## WIr2Ga in P4/mmm, on the lattice of TaIr2Ga
DFT-r2SCAN results
resistivity from phonons at 300 K (in the basal plane): 11.41 μΩ cm
resistivity from phonons at 300 K (along c): 6.817 μΩ cm
electron-phonon coupling constant λ: 0.397
electrons' mean free path at 300 K: 23.13 nm

## calcium selenide (CaSe2) in C2/c, #15, on the lattice of SrSe2
DD-r²SCANH+SOC results
calculated smallest direct gap: 1.624 eV

## zinc aluminum sulfide (ZnAl2S4) in R-3m, #166
vdW-DF3-opt2 results
remark: without LO-TO splitting
highest zone-center phonon: 569 cm-1

## Zn6PbS6Se in R3m, #160
DFT-HSE06 results
volume: 22 Å³/atom

## tungsten vanadium carbide (WVC2) in P31m, #157
PET-OMat-S (machine-learned potential) results
remark: without LO-TO splitting
highest zone-center phonon: 761 cm-1

## nickel magnesium germanide (NiMgGe) in P4/nmm, #129
DFT-HSE06 results
remark: doubtful: it includes the strain energy of another functional's geometry
formation energy: -0.3 eV/atom

## sodium iron selenide (NaFeSe2) in I-4m2, #119
DFT-PBEsol results
remark: not the ground state
density: 4.788 g/cm³
mean distance to the nearest neighbour: 2.474 Å
lattice constant a: 3.810 Å
lattice constant c: 11.31 Å
mean distance from the Fe site to its 4 nearest neighbours: 2.248 Å

## ordered Cd0.25Zn0.75Te in P-4m2, #115, +0.8% biaxial strain in the (001) plane
CAM-B3LYP results
calculated band gap: 4.3 eV

## ordered Ge0.25Si0.75 in P-4m2, #115, +0.8% uniaxial strain along [100]
DFT (LDA) results
volume: 21 Å³/atom

## Ca-Cu-Sn compound CaCu4Sn in F-43m, #216
DFT-HSE06 results
shear modulus (Hill average): 48.82 GPa
Young's modulus (Hill average): 122.9 GPa
elastic constant C11: 136.8 GPa
elastic constant C12: 58.98 GPa
elastic constant C44: 56.81 GPa
Poisson's ratio (Hill average): 0.259

## RbScC2S2O4 in P-1, #2
mBEEF results
remark: doubtful: it includes the strain energy of another functional's geometry
formation energy: -1.7 eV/atom

## In4As2PSb in I-4
DFT-HSE06 results
density: 5.402 g/cm³
mean distance to the nearest neighbour: 2.629 Å
lattice constant a: 6.166 Å
lattice constant c: 12.32 Å
mean distance from the In site to its 4 nearest neighbours: 2.671 Å